formula & symmetry & case & method & remark & result \\
\hline
free pair of neutral cobalt and arsenic atoms & - & lowest electronic state found, spin-unrestricted & scalar-relativistic MP2 & unlike r2SCAN's & net unpaired electron count at an internuclear distance of 0.25 Å 0.00; net unpaired electron count at an internuclear distance of 0.9 Å 4; net unpaired electron count at an internuclear distance of 1.2 Å 0.00; net unpaired electron count at an internuclear distance of 1.6 Å 0.00; net unpaired electron count at an internuclear distance of 1.8 Å 0.00 \\
aqueous equilibrium [CoCl4(H2O)2]⁻ ⇌ [CoCl4(OH)]²⁻ + H2O + H⁺ & - & - & ωB97M-V/C-PCM//B3LYP-D4 with no outer waters and a literature proton hydration energy & the same calculation in ωB97M-V/SMD missed its lab check; a closed shell was kept, though an open one is lower; a structure keeps a stray imaginary mode & acid ionization constant (pK_a) at 25 °C 4.0 \\
Ta & Im-3m & H$_{i}$ diffusion, at the highest saddle for diffusion in three dimensions, H next to 5 Ta & r²SCAN & - & Bader charge on H -0.69 e; hydrogen atomic volume V from Bader partitioning 4.4 Å^3 \\
amorphous In-Ga-Zn-O (In:Ga:Zn = 1:3:6) & - & O atom (bonded to 1 In, 1 Ga and 1 Zn; 1.54 Å from the defect) at interstitial H (charge +1; as a hydroxyl; nearest metals Zn at 2.2 Å, Zn at 2.4 Å, Zn at 2.4 Å, Ga at 2.6 Å and Zn at 2.8 Å) & LAK on r2SCAN geometries & such values missed their lab check; a learned potential made the glass; includes a lasting rearrangement of the glass & ¹⁷O QCC (C_Q) -3.25 MHz \\
amorphous In-Ga-Zn oxide (In:Ga:Zn = 5:1:6) & - & In atom (bonded to 6 O at 2.10 to 2.25 Å), defect-free, quenched sample 1 & LAK on r2SCAN geometries & such values missed their lab check, which had only other elements; a learned potential made the glass & ¹¹⁵In NMR quadrupolar coupling parameter C_Q 86 MHz \\
bare NiSi(010), in the setting Pnma, whose b is the shortest axis & - & surface Si atom (bonded to 4 Ni and Si, and to O of the adsorbate; 0.1 Å above the adsorbate-free surface's top heavy atom; one of 2 alike) beside intact adsorbed O3, coverage 0.89 per nm² & r2SCAN on r2SCAN+rVV10 geometries & the thin slab distorts; the surface is metastable, as it has a lower form; at best metastable, as a reacted form is lower & Bader charge on Si in the ground state 1.02 e; final-state partial charge on Si from Bader analysis, including the charge of the core hole 0.37 e \\
the reaction Mo(N(CH3)2)2(NH3)* → Mo(HN(CH3)2)(N(CH3)2)(NH2)* on Mo/N-terminated β-Mo2N(001) & - & - & harmonic transition-state theory on optB88-vdW//rev-vdW-DF2 & the same calculation in rev-vdW-DF2 missed its lab check on barriers; close to its periodic image, so may depend on the cell's size; further bonds break past the saddle & log10 of the forward rate coefficient in s⁻¹ at 200 °C 0.2; log10 of the forward rate coefficient in s⁻¹ at 300 °C 2.4; log10 of the forward rate coefficient in s⁻¹ at 400 °C 3.9; common logarithm of the rate constant of the back reaction in s⁻¹ at 300 °C 2.4 \\
TiN & Fm-3m & random substitution of nitrogen by oxygen, 5.8 per 100 lattice sites, or 12% of the N sites & PBEsol & - & ρ 5.50 g cm⁻³; volumetric strain with respect to the ideal crystal with an equal number of sites (error bar of at least 0.5 percentage points) 0.5 % \\
reaction Ru(C6H6)(chd)* → Ru(cyclo[CCHCHCHCHCH])(chd)* + H* on Ru/Si-terminated CsCl-type RuSi(110) & - & chd: 1,3-cyclohexadiene & r2SCAN+rVV10//rev-vdW-DF2 & this method puts whole depositions too far uphill & reaction energy with each species adsorbed separately -1.39 eV \\
gaseous W(NMe2)⁻ & - & quintet, anion of: (dimethylamido)tungsten & ωB97X-D3(BJ) & - & W–N separation 2.014 Å \\
4H-SiC & - & Mg replacing Si paired with the H interstitial, 4H polytype, charge 0, spin 1/2, on the quasi-cubic site of Si, about C1 symmetry, nucleus: C with 3 Si at 1.85 to 1.87 Å and 1 Mg at 2.07 Å, with the most spin & HSE06 & - & ¹³C hyperfine tensor eigenvalue with the smallest absolute value -1.14 MHz; A(¹³C) principal value (second largest in magnitude) -1.29 MHz; A(¹³C) principal value (largest in magnitude) 133 MHz; core-polarization correction to the ¹³C Fermi-contact hyperfine coupling -51.9 MHz \\
monoclinic ZrO$_{2}$ & - & Ni interstitial & HSE06 & a lower state may be missing; a further charge may be stable; this method missed its lab check & upper limit of the stable charge-state range 3 e; lowest charge state that is stable 0.00 e \\
gaseous Mo(CF3)Cl5 & - & name: pentachloro(trifluoromethyl)molybdenum & r2SCAN-D4//ωB97X-D3(BJ) & not checked against measurements & vertical IE 9.85 eV; IE_ad (rearranged cation structure) 7.34 eV; VEA 3.83 eV; adiabatic electron affinity (EA_a) 4.24 eV; VDE of the anion 4.27 eV \\
gaseous MnI & - & name: manganese monoiodide & r2SCAN-D4//ωB97X-D3(BJ) & not checked against measurements & vertical IE 7.70 eV; AIE 7.61 eV; adiabatic electron affinity (EA_a) 1.24 eV \\
tetragonal (P42/nmc) ZrO2 with Sb on 6.25% of the cation sites and compensating vacancies on 1.56% of the O sites & - & stress-free, one quasi-random Zr30Sb2O63 cell & PBEsol & the same calculation in r2SCAN+rVV10 missed its lab check; the tetragonal cell is distorted, and is tetragonal only on average & orientationally averaged static dielectric constant, clamped cell 41.1; minimum principal static dielectric constant (clamped, constant strain) 24.6; intermediate principal static dielectric constant at constant strain 47.4; largest principal static ε$_{r}$ at constant strain 51.4 \\
a-HfO$_{2}$ (6.7 OH/nm²) & - & reaction O-H* + HfI4 → O-HfI3* + HI, 1.19 nm² cell, gas at 10 Pa & transition-state theory on r2SCAN+rVV10 & this method missed its lab check on sticking probabilities; one patch of a glass that a learned potential made; with estimated vibrations & log10 of the net rate per site in s⁻¹ at 150 °C, for this reaction in the absence of competing ones 3.8; log10 of the net rate per site in s⁻¹ at 250 °C, for this reaction in the absence of competing ones 3.9; log10 of the net rate per site in s⁻¹ at 350 °C, for this reaction in the absence of competing ones 3.9; log10 of the net rate per site in s⁻¹ at 450 °C, for this reaction in the absence of competing ones 3.9 \\
α-cristobalite SiO2(101) with 4.9 F per nm² & - & etch step (*O)2SiF2 + H(g) → (*O)SiHF2 + *O• (H• breaking the Si-O back bond, from the Si side; once the site has reacted with 1 HF), 1.63 nm² cell & r2SCAN+rVV10 & other bonds change too & zero-point energy correction to the reaction energy, from separated reactants to product 0.22 eV \\
amorphous Si3N4 with 4.3 NH2 and 4.3 NH per nm² & - & tetraisopropoxohafnium adsorbed on a full inhibitor layer of acetylacetone (enol) (bound by Hacac + NH2* → C5H7O2* + NH3; 3.4 per nm²), 1.16 nm² cell & rev-vdW-DF2//r2SCAN+rVV10 & not checked against measurements; crowded by its periodic images; one patch of a glass that a learned potential made; the slab has a lower form & adsorption energy for molecular (undissociated) adsorption, negative if favorable -1.18 eV \\
free pair of neutral chlorine and hafnium atoms & - & lowest electronic state found, relative to the separate atoms & scalar-relativistic Hartree-Fock & not checked against measurements & interatomic potential energy U(r) at r = 0.3 Å 7163.0 eV; interatomic potential energy U(r) at r = 0.35 Å 4782.5 eV; interatomic potential energy U(r) at r = 0.4 Å 3312.2 eV; interatomic potential energy U(r) at r = 0.45 Å 2335.2 eV; interatomic potential energy U(r) at r = 0.5 Å 1669.4 eV; interatomic potential energy U(r) at r = 0.6 Å 909.3 eV \\
the gas-phase dissociation GaMe3(C2H4) → GaMe3 + C2H4 & - & - & B2GP-PLYP-D3(BJ)//ωB97X-D3(BJ) & not checked against measurements & 0 K bond dissociation energy 0.23 eV \\
the gas-phase dissociative electron attachment e⁻ + VO(OH)3 → V(OH)3 + O⁻ & - & - & PBE0-D3(BJ)//ωB97X-D3(BJ) & not checked against measurements & thermochemical threshold at 0 K 4.44 eV \\
SiH$_{4}$/Pt(111), clean surface & - & coverage 0.94 per nm², reacted: split into SiH (on Pt) and 3 × H (on Pt), 3 Si-H bonds opened & rev-vdW-DF2 & the same calculation in r2SCAN+rVV10 missed its lab check & adsorption energy with surface reaction, referenced to the gas-phase molecule (exothermic negative) -3.33 eV \\
YSi & Cmcm & 0.2 at.% excess Si & PBEsol + dilute-defect thermodynamics & the same calculation in r2SCAN missed its lab check on diffusion in compounds & Q$_{eff}$ (Si vacancy, ∥ c, 300 °C), formation plus migration 4.38 eV; Q$_{eff}$ (Y vacancy, ∥ c, 300 °C), formation plus migration 3.16 eV; Q$_{eff}$ ∥ c (300 °C, Y antisite-vacancy pair, formation + migration) 11.58 eV; c-axis effective activation energy for diffusion mediated by Y interstitials at 300 °C, E$_{f}$ + E$_{m}$ 8.69 eV \\
bare W(110) versus amorphous SiO2 with 4.1 OH per nm² & - & initial uptake of (cyclopentadienyl)tris(dimethylamido)hafnium after the inhibitor (dimethylamino)trimethylsilane (100 Pa; a full layer wherever it stays), precursor at 10 Pa & transition-state theory on optB88-vdW//r2SCAN+rVV10 (no better than guessing on published processes) & r2SCAN+rVV10 missed its lab check on sticking probabilities; first steps on ideal surfaces, not a film's selectivity; one patch of a glass that a learned potential made; the slab has a lower form; this approach missed its lab check on selectivity; uptake on SiO2 is rough; uptake on W(110) is rough & log10 of the ratio of the uptake rate on W(110) to that on SiO$_{2}$ at 150 °C 11.8; log10 of the ratio of the uptake rate on W(110) to that on SiO$_{2}$ at 250 °C 9.1 \\